Computed values

Q: What does LAK on r2SCAN geometries give for an O atom (neighbours Ga at 1.83 Å (which has 4 O), Ga at 1.87 Å (3 O), In at 2.34 Å (5 O); 2.72 Å from the defect) at an O vacancy (charge +1; the missing O was bonded to 2 Ga and 1 Zn; nearest metals Ga at 1.8 Å, Zn at 2.1 Å, Ga at 2.7 Å, Zn at 3.1 Å and Zn at 3.6 Å) in low-density amorphous InGaZnO4 (5.24 g/cm³) (remark: a learned potential made the glass; this form is never the stable one in HSE06)?
A: The s-projected atomic spin population (PAW sphere) is 0.008 electrons and the p contribution to the atom's net spin in its projector augmented-wave (PAW) sphere is 0.047 electrons.

Q: What does r²SCAN give for an H atom (neighbours Ga at 1.66 Å (which has 4 O), Zn at 1.78 Å (3 O); nearest O at 2.56 and 2.65 Å) at an O vacancy holding one H (charge 0; as H on metal; the missing O was bonded to 2 Ga and 1 Zn; nearest metals Zn at 1.9 Å, Ga at 2.0 Å, Ga at 2.0 Å, Zn at 2.5 Å and Ga at 3.3 Å) in a-GaZnO (Ga:Zn = 1:2) (remark: a learned potential made the glass; it may ionize in a larger cell; this form is never the stable one in HSE06)?
A: The s-projected atomic spin population (PAW sphere) is 0.014 electrons.

Q: What does LAK on r2SCAN geometries give for an O atom (neighbours Ga at 1.85 Å (which has 4 O), Ga at 1.89 Å (3 O), Ga at 2.02 Å (5 O); 3.1 Å from the defect) at an O vacancy (charge +1; the missing O was bonded to 3 Ga; nearest metals Ga at 1.9 Å, Ga at 2.0 Å, Ga at 2.2 Å, Ga at 3.1 Å and Ga at 3.3 Å) in Ga2O3 (amorphous) (remark: a learned potential made the glass; this form is never the stable one in HSE06)?
A: The s-projected atomic spin population (PAW sphere) is 0.006 electrons and the p contribution to the atom's net spin in its projector augmented-wave (PAW) sphere is 0.048 electrons.

Q: What does r²SCAN give for a Ga atom (neighbours O at 1.88, 1.90, 1.90, 1.99 and 2.07 Å; nearest metal Ga at 2.91 Å; 3.92 Å from the defect) at an O vacancy (charge +1; the missing O was bonded to 3 Ga; nearest metals Ga at 1.5 Å, Ga at 1.9 Å, Ga at 2.1 Å, Ga at 3.2 Å and Ga at 3.5 Å) in amorphous In-Ga oxide (In:Ga = 1:5) (remark: a learned potential made the glass; this form is never the stable one in HSE06)?
A: The s-projected atomic spin population (PAW sphere) is 0.002 electrons, the p contribution to the atom's net spin in its projector augmented-wave (PAW) sphere is 0.002 electrons and the d spin density integrated over the atom's PAW sphere is 0.001 electrons.

Q: What does HSE06 on r2SCAN geometries give for an In atom (neighbours O at 2.04, 2.07, 2.11, 2.15 and 2.34 Å; nearest metal Ga at 3.25 Å; 5.06 Å from the defect) at an O vacancy (charge +1; the missing O was bonded to 1 In and 2 Zn; nearest metals In at 2.0 Å, Zn at 2.0 Å, Zn at 2.5 Å, In at 3.4 Å and In at 3.4 Å) in amorphous indium gallium zinc oxide with an atomic ratio of In:Ga:Zn = 1:3:2 (remark: a learned potential made the glass; this form is never the stable one in HSE06)?
A: The s-projected atomic spin population (PAW sphere) is 0.001 electrons, the p contribution to the atom's net spin in its projector augmented-wave (PAW) sphere is 0.000 electrons and the d spin density integrated over the atom's PAW sphere is 0.000 electrons.

Q: What does HSE06 on r2SCAN geometries give for a Zn atom (neighbours O at 1.93, 1.96 and 1.97 Å; nearest metal In at 3.07 Å; 1.89 Å from the defect) at an O vacancy (charge +1; the missing O was bonded to 2 In and 3 Zn; nearest metals Zn at 1.9 Å, In at 2.2 Å, Zn at 2.4 Å, Zn at 2.6 Å and In at 2.6 Å) in amorphous In-Zn oxide (In:Zn = 1:1) (remark: a learned potential made the glass; it may ionize in a larger cell; this form is never the stable one in HSE06)?
A: The s-projected atomic spin population (PAW sphere) is 0.031 electrons, the p contribution to the atom's net spin in its projector augmented-wave (PAW) sphere is 0.040 electrons and the d spin density integrated over the atom's PAW sphere is 0.011 electrons.

Q: What does r²SCAN give for an O atom (neighbours Zn at 1.97 Å (which has 4 O), Zn at 2.00 Å (5 O), Ga at 2.03 Å (5 O), In at 2.35 Å (4 O); 3.25 Å from the defect) at an O vacancy holding one H (charge 0; as H on metal; the missing O was bonded to 1 In, 1 Ga and 1 Zn; nearest metals Ga at 1.7 Å, In at 1.8 Å, Zn at 2.1 Å, Ga at 3.5 Å and Zn at 3.6 Å) in amorphous In-Ga-Zn oxide (In:Ga:Zn = 1:4:1) (remark: a learned potential made the glass; it may ionize in a larger cell; this form is never the stable one in HSE06)?
A: The s-projected atomic spin population (PAW sphere) is 0.007 electrons and the p contribution to the atom's net spin in its projector augmented-wave (PAW) sphere is 0.048 electrons.

Q: What does LAK on r2SCAN geometries give for an In atom (neighbours O at 2.10, 2.11, 2.14, 2.19 and 2.21 Å; nearest metal Ga at 3.02 Å; 6.35 Å from the defect) at interstitial H (charge 0; as H on metal; nearest metals Zn at 1.7 Å, Zn at 2.6 Å, Ga at 2.9 Å, Ga at 3.2 Å and Zn at 3.3 Å) in amorphous indium gallium zinc oxide with an atomic ratio of In:Ga:Zn = 1:2:1 (remark: a learned potential made the glass; the structure isn't a minimum in HSE06; this form is never the stable one in HSE06)?
A: The s-projected atomic spin population (PAW sphere) is 0.001 electrons, the p contribution to the atom's net spin in its projector augmented-wave (PAW) sphere is 0.001 electrons and the d spin density integrated over the atom's PAW sphere is 0.000 electrons.

Task: estimate the r²SCAN result for an O atom (neighbours Ga at 1.81 Å (which has 3 O), In at 2.11 Å (6 O), In at 2.15 Å (6 O); 3.21 Å from the defect) at an O vacancy (charge +1; the missing O was bonded to 2 In and 1 Ga; nearest metals Ga at 2.0 Å, In at 2.3 Å, In at 2.7 Å, Zn at 3.6 Å and Ga at 3.8 Å) in amorphous indium gallium zinc oxide with an atomic ratio of In:Ga:Zn = 10:1:1 (remark: a learned potential made the glass; this form is never the stable one in HSE06).
Answer: s-projected atomic spin population (PAW sphere) 0.006 electrons and p contribution to the atom's net spin in its projector augmented-wave (PAW) sphere 0.062 electrons

Q: What does r²SCAN give for an In atom (neighbours O at 2.04, 2.04, 2.05 and 2.07 Å; nearest metal Zn at 3.21 Å; 3.02 Å from the defect) at an O vacancy (charge +1; the missing O was bonded to 2 In and 1 Ga; nearest metals In at 2.3 Å, In at 2.4 Å, Ga at 2.9 Å, In at 3.0 Å and Zn at 3.4 Å) in amorphous In-Ga-Zn oxide (In:Ga:Zn = 2:3:1) (remark: a learned potential made the glass; it may ionize in a larger cell; this form is never the stable one in HSE06)?
A: The s-projected atomic spin population (PAW sphere) is 0.006 electrons, the p contribution to the atom's net spin in its projector augmented-wave (PAW) sphere is 0.000 electrons and the d spin density integrated over the atom's PAW sphere is 0.000 electrons.

Task: estimate the HSE06 on r2SCAN geometries result for an O atom (neighbours Ga at 1.81 Å (which has 4 O), Ga at 1.85 Å (3 O), Ga at 1.92 Å (5 O); 3.21 Å from the defect) at an O vacancy (charge +1; the missing O was bonded to 2 Ga and 2 Zn; nearest metals Ga at 1.7 Å, Zn at 2.0 Å, Ga at 2.5 Å, Zn at 2.7 Å and Zn at 2.9 Å) in a-GaZnO (Ga:Zn = 1:1) (remark: a learned potential made the glass; this form is never the stable one in HSE06).
Answer: s-projected atomic spin population (PAW sphere) 0.003 electrons and p contribution to the atom's net spin in its projector augmented-wave (PAW) sphere 0.043 electrons

Q: What does r²SCAN give for a Ga atom (neighbours O at 1.87, 1.91 and 1.95 Å; nearest metal Ga at 3.17 Å; 1.51 Å from the defect) with the most spin in its sphere at an O vacancy (charge +1; the missing O was bonded to 2 Ga and 1 Zn; nearest metals Ga at 1.5 Å, Zn at 2.3 Å, Ga at 2.4 Å, Ga at 3.0 Å and Ga at 3.1 Å) in amorphous Ga-Zn oxide (Ga:Zn = 2:1) (remark: a learned potential made the glass; this form is never the stable one in HSE06)?
A: The s-projected atomic spin population (PAW sphere) is 0.159 electrons, the p contribution to the atom's net spin in its projector augmented-wave (PAW) sphere is 0.112 electrons and the d spin density integrated over the atom's PAW sphere is 0.004 electrons.

Task: estimate the LAK on r2SCAN geometries result for an In atom (neighbours O at 2.08, 2.09, 2.18, 2.27, 2.27 and 2.27 Å; H at 2.35 Å; nearest metal In at 3.16 Å; 2.35 Å from the defect) at interstitial H (charge 0; as H on metal; nearest metals In at 2.3 Å, Ga at 2.3 Å, In at 2.4 Å, Ga at 2.4 Å and Ga at 2.9 Å) in amorphous indium gallium zinc oxide with an atomic ratio of In:Ga:Zn = 2:2:1 (remark: a learned potential made the glass; this form is never the stable one in HSE06).
Answer: s-projected atomic spin population (PAW sphere) -0.005 electrons, p contribution to the atom's net spin in its projector augmented-wave (PAW) sphere -0.004 electrons and d spin density integrated over the atom's PAW sphere 0.002 electrons

Task: estimate the LAK on r2SCAN geometries result for an O atom (neighbours Ga at 1.94 Å (which has 3 O), Zn at 1.98 Å (4 O), Ga at 2.08 Å (5 O), In at 2.22 Å (5 O); 2.76 Å from the defect) at an O vacancy (charge +1; the missing O was bonded to 1 Ga and 3 Zn; nearest metals Ga at 1.7 Å, Zn at 1.7 Å, Zn at 2.2 Å, Zn at 2.6 Å and Zn at 2.9 Å) in amorphous indium gallium zinc oxide with an atomic ratio of In:Ga:Zn = 1:1:4 (remark: a learned potential made the glass; this form is never the stable one in HSE06).
Answer: s-projected atomic spin population (PAW sphere) 0.003 electrons and p contribution to the atom's net spin in its projector augmented-wave (PAW) sphere 0.048 electrons

Q: What does r²SCAN give for an H atom (neighbours In at 2.01 Å (which has 5 O), In at 2.18 Å (5 O); nearest O at 1.86 and 2.15 Å) with the most spin in its sphere at interstitial H (charge 0; as H on metal; nearest metals In at 2.0 Å, In at 2.2 Å, Ga at 2.3 Å, In at 2.5 Å and In at 3.3 Å) in amorphous In-Ga-Zn oxide (In:Ga:Zn = 4:2:3) (remark: a learned potential made the glass; this form is never the stable one in HSE06)?
A: The s-projected atomic spin population (PAW sphere) is 0.239 electrons.

Q: What does r²SCAN give for an O atom (neighbours Ga at 1.86 Å (which has 3 O), Zn at 2.01 Å (4 O), Zn at 2.04 Å (4 O), Zn at 2.05 Å (4 O); 2.9 Å from the defect) at an O vacancy (charge +1; the missing O was bonded to 2 Ga and 1 Zn; nearest metals Ga at 1.6 Å, Zn at 2.0 Å, Ga at 2.9 Å, Zn at 3.0 Å and Ga at 3.4 Å) in amorphous Ga-Zn oxide (Ga:Zn = 1:5) (remark: a learned potential made the glass; this form is never the stable one in HSE06)?
A: The s-projected atomic spin population (PAW sphere) is 0.006 electrons and the p contribution to the atom's net spin in its projector augmented-wave (PAW) sphere is 0.058 electrons.

Q: What does LAK on r2SCAN geometries give for a Zn atom (neighbours O at 1.89, 1.90 and 1.91 Å; nearest metal In at 3.15 Å; 2.27 Å from the defect) at an O vacancy (charge +1; the missing O was bonded to 2 In, 1 Ga and 1 Zn; nearest metals In at 2.1 Å, Zn at 2.3 Å, In at 2.6 Å, In at 3.2 Å and Ga at 3.2 Å) in amorphous indium gallium zinc oxide with an atomic ratio of In:Ga:Zn = 5:1:3 (remark: a learned potential made the glass; it may ionize in a larger cell; this form is never the stable one in HSE06)?
A: The s-projected atomic spin population (PAW sphere) is 0.004 electrons, the p contribution to the atom's net spin in its projector augmented-wave (PAW) sphere is 0.010 electrons and the d spin density integrated over the atom's PAW sphere is 0.013 electrons.

Task: estimate the HSE06 on r2SCAN geometries result for an O atom (neighbours Zn at 1.98 Å (which has 4 O), In at 2.11 Å (6 O), In at 2.13 Å (4 O), Zn at 2.26 Å (5 O); 2.56 Å from the defect) at an O vacancy (charge +1; the missing O was bonded to 4 In; nearest metals In at 1.9 Å, In at 2.0 Å, In at 2.5 Å, Zn at 2.9 Å and In at 3.0 Å) in a-InZnO (In:Zn = 1:2) (remark: a learned potential made the glass; it may ionize in a larger cell; this form is never the stable one in HSE06).
Answer: s-projected atomic spin population (PAW sphere) 0.008 electrons and p contribution to the atom's net spin in its projector augmented-wave (PAW) sphere 0.058 electrons

Q: What does LAK on r2SCAN geometries give for an In atom (neighbours O at 2.09, 2.12, 2.19, 2.20, 2.33 and 2.38 Å; nearest metal Ga at 3.26 Å; 6.25 Å from the defect) at an O vacancy holding one H (charge 0; as H on metal; the missing O was bonded to 1 In and 2 Ga; nearest metals Ga at 1.6 Å, Ga at 1.7 Å, In at 2.9 Å, Ga at 3.1 Å and Ga at 3.2 Å) in amorphous In-Ga oxide (In:Ga = 1:2) (remark: a learned potential made the glass; this form is never the stable one in HSE06)?
A: The s-projected atomic spin population (PAW sphere) is 0.002 electrons, the p contribution to the atom's net spin in its projector augmented-wave (PAW) sphere is 0.002 electrons and the d spin density integrated over the atom's PAW sphere is 0.001 electrons.

Q: What does HSE06 on r2SCAN geometries give for a Ga atom (neighbours O at 1.90, 1.91, 1.94 and 1.95 Å; nearest metal Ga at 2.66 Å; 2.36 Å from the defect) at an O vacancy (charge +1; the missing O was bonded to 3 Ga; nearest metals Ga at 1.9 Å, Ga at 2.1 Å, Ga at 2.4 Å, Ga at 2.4 Å and Ga at 3.2 Å) in amorphous Ga-Zn oxide (Ga:Zn = 5:1) (remark: a learned potential made the glass; this form is never the stable one in HSE06)?
A: The s-projected atomic spin population (PAW sphere) is 0.053 electrons, the p contribution to the atom's net spin in its projector augmented-wave (PAW) sphere is 0.061 electrons and the d spin density integrated over the atom's PAW sphere is 0.020 electrons.

Q: What does r²SCAN give for an In atom (neighbours O at 2.04, 2.11, 2.18, 2.28 and 2.39 Å; H at 1.95 Å; nearest metal Ga at 2.95 Å; 1.95 Å from the defect) at interstitial H (charge 0; as H on metal; nearest metals In at 1.9 Å, Ga at 2.3 Å, In at 2.5 Å, Ga at 2.9 Å and In at 3.1 Å) in a-InGaO (In:Ga = 1:1) (remark: a learned potential made the glass; the structure isn't a minimum in HSE06; this form is never the stable one in HSE06)?
A: The s-projected atomic spin population (PAW sphere) is -0.012 electrons, the p contribution to the atom's net spin in its projector augmented-wave (PAW) sphere is 0.017 electrons and the d spin density integrated over the atom's PAW sphere is 0.027 electrons.

Task: estimate the LAK on r2SCAN geometries result for an O atom (neighbours Zn at 1.97 Å (which has 4 O), Zn at 1.97 Å (4 O), Zn at 1.98 Å (4 O), Zn at 2.02 Å (4 O); 2.38 Å from the defect) at interstitial H (charge 0; as H on metal; nearest metals Zn at 1.7 Å, Zn at 1.7 Å, Zn at 2.6 Å, Zn at 2.8 Å and Zn at 2.9 Å) in a-InZnO (In:Zn = 1:5) (remark: a learned potential made the glass; this form is never the stable one in HSE06).
Answer: s-projected atomic spin population (PAW sphere) 0.006 electrons and p contribution to the atom's net spin in its projector augmented-wave (PAW) sphere 0.114 electrons

Q: What does r²SCAN give for an O atom (neighbours Ga at 1.86 Å (which has 3 O), Zn at 2.01 Å (5 O), Zn at 2.05 Å (4 O), Zn at 2.20 Å (4 O); 1.71 Å from the defect) at an O vacancy holding one H (charge 0; as H on metal; the missing O was bonded to 1 Ga and 3 Zn; nearest metals Zn at 1.5 Å, Ga at 2.1 Å, Zn at 2.6 Å, Zn at 3.1 Å and Ga at 3.2 Å) in amorphous indium gallium zinc oxide with an atomic ratio of In:Ga:Zn = 1:3:6 (remark: a learned potential made the glass; this form is never the stable one in HSE06)?
A: The s-projected atomic spin population (PAW sphere) is 0.004 electrons and the p contribution to the atom's net spin in its projector augmented-wave (PAW) sphere is 0.084 electrons.

Q: What does r²SCAN give for an O atom (neighbours Ga at 1.80 Å (which has 3 O), Ga at 2.01 Å (5 O), In at 2.11 Å (6 O); 2.75 Å from the defect) at an O vacancy (charge +1; the missing O was bonded to 2 In and 1 Ga; nearest metals Ga at 1.8 Å, In at 2.1 Å, In at 2.4 Å, In at 2.8 Å and Ga at 3.4 Å) in amorphous In-Ga-Zn oxide (In:Ga:Zn = 2:1:1) (remark: a learned potential made the glass; this form is never the stable one in HSE06)?
A: The s-projected atomic spin population (PAW sphere) is 0.003 electrons and the p contribution to the atom's net spin in its projector augmented-wave (PAW) sphere is 0.066 electrons.